DFT results

According to r²SCAN, an In atom (bonded to 4 O at 2.05 to 2.11 Å) in a-InGaZnO (In:Ga:Zn = 1:4:1) (quenched, defect-free, sample ID 8) (remark: such values missed their lab check, which had only other elements; a learned potential made the glass) has a ¹¹⁵In NMR quadrupolar coupling parameter C_Q of 221 MHz and a quadrupole asymmetry parameter η of 0.71.

At the LAK on r2SCAN geometries level, an In atom (neighbours O at 2.05, 2.09, 2.18, 2.29 and 2.34 Å; nearest metal In at 3.20 Å; 2.47 Å from the defect) at an O vacancy (charge +2; the missing O was bonded to 4 In and 1 Zn; nearest metals In at 2.3 Å, In at 2.3 Å, Zn at 2.4 Å, In at 2.4 Å and In at 2.5 Å) in amorphous In-Zn oxide (In:Zn = 2:1) (remark: such values missed their lab check, which had only other elements; a learned potential made the glass) shows a ¹¹⁵In NMR quadrupolar coupling parameter C_Q of -292 MHz and a quadrupole asymmetry parameter η of 0.66.

According to LAK on r2SCAN geometries, an In atom (bonded to 5 O; 3.62 Å from the defect) at interstitial H (charge +1; as a hydroxyl; nearest metals In at 2.5 Å, In at 2.6 Å, In at 2.6 Å, In at 3.0 Å and In at 3.4 Å) in non-crystalline In$_{2}$O$_{3}$ (remark: such values missed their lab check, which had only other elements; a learned potential made the glass) has a ¹¹⁵In NMR quadrupolar coupling parameter C_Q of 244 MHz.

At the HSE06 on r2SCAN geometries level, an In atom (bonded to 6 O at 2.08 to 2.36 Å) in a-In-Ga-O (cation ratio In:Ga = 1:5) (quenched, defect-free, sample ID 4) (remark: such values missed their lab check, which had only other elements; a learned potential made the glass) shows a ¹¹⁵In NMR quadrupolar coupling parameter C_Q of -146 MHz.

According to LAK on r2SCAN geometries, an In atom (bonded to 5 O; 2.13 Å from the defect) at an O vacancy (charge +2; the missing O was bonded to 2 In and 1 Ga; nearest metals In at 2.1 Å, In at 2.7 Å, Ga at 3.0 Å, Ga at 3.0 Å and Ga at 3.2 Å) in amorphous In-Ga oxide (In:Ga = 1:1) (remark: such values missed their lab check, which had only other elements; a learned potential made the glass; includes a lasting rearrangement of the glass) has a ¹¹⁵In NMR quadrupolar coupling parameter C_Q of 319 MHz.

At the r²SCAN level, an In atom (bonded to 5 O; 3.18 Å from the defect) at an O vacancy with one H 3.9 Å away (charge +1; as H on metal; the missing O was bonded to 1 In and 3 Zn; the metals nearest to the vacant site are Zn at 2.0 Å, Zn at 2.1 Å, Zn at 2.4 Å, In at 2.5 Å and In at 3.0 Å) in amorphous In-Ga-Zn oxide (In:Ga:Zn = 3:1:1) (remark: such values missed their lab check, which had only other elements; a learned potential made the glass) shows a ¹¹⁵In NMR quadrupolar coupling parameter C_Q of 258 MHz and a quadrupole asymmetry parameter η of 0.79.

According to HSE06 on r2SCAN geometries, an In atom (bonded to 6 O at 2.13 to 2.36 Å) in a-InGaZnO (In:Ga:Zn = 10:1:1) (quenched, defect-free, sample ID 5) (remark: such values missed their lab check, which had only other elements; a learned potential made the glass) has a ¹¹⁵In NMR quadrupolar coupling parameter C_Q of -143 MHz.

At the HSE06 on r2SCAN geometries level, an In atom (bonded to 6 O; 3.92 Å from the defect) at an O vacancy holding one H (charge +1; as H on metal; the missing O was bonded to 2 In, 1 Ga and 1 Zn; nearest metals Ga at 1.9 Å, In at 2.3 Å, Zn at 2.5 Å, In at 2.7 Å and In at 3.9 Å) in amorphous In-Ga-Zn oxide (In:Ga:Zn = 4:1:1) (remark: such values missed their lab check, which had only other elements; a learned potential made the glass) shows a ¹¹⁵In NMR quadrupolar coupling parameter C_Q of -89 MHz.